According to r2SCAN on r2SCAN+rVV10 geometries, a Pca2_1 ZrO2 (010) slab in vacuum (2 cation layers) (polar c direction, relaxed lateral lattice parameters, as-cut area basis, both faces bare) (remark: not checked against measurements; the film left that phase as it relaxed, and what it became depends on the search) has an excess energy per surface area (mean of both faces, relative to the crystal) of 0.758 J/m², an energy relative to the bulk monoclinic (P21/c) phase of 683.9 meV per cation and a magnitude of the difference between its faces' vacuum levels of 0.00 eV.
According to r2SCAN+rVV10, a free-standing slab model of the (011) surface of polar orthorhombic Pmn2_1 HfO2 containing 5 cation layers (indexed on a 3.4 × 5.1 × 3.8 Å cell, 1×2 cell, with 1 × (O²⁻ added on the positive face and O²⁻ taken off on the negative face) per 87 Å² cell) (remark: not checked against measurements; includes the effect of the field from its faces' net charge; it may have no barrier to the lower form; only metastable) has an excess energy per surface area (mean of both faces, relative to the crystal) of 1.572 J/m², an energy relative to the bulk monoclinic (P21/c) phase of 536.2 meV per cation and an energy above the lowest structure found for this film of 39 meV per cation.
At the PBEsol on r2SCAN+rVV10 geometries level, a free-standing (001) film of 4 cation layers cut from tetragonal (P42/nmc) Hf0.5Zr0.5O2 (indexed on a 3.6 × 3.6 × 5.2 Å cell, Hf and Zr in alternate planes, with 2 × (O replaced by 2 F) on each face per 26 Å² cell) (remark: not checked against measurements; the film left that phase as it relaxed, and what it became depends on the search) shows an excess energy per surface area (mean of both faces, relative to the crystal and free HF and H2O at 0 K) of -1.202 J/m², an energy relative to the bulk monoclinic (P21/c) phase and free HF and H2O at 0 K of -374.3 meV per cation, an energy change from the bare film (per O replaced by 2 F, taking up HF and giving off H2O, negative if favorable) of -2.065 eV and a magnitude of the difference between its faces' vacuum levels of 0.00 eV.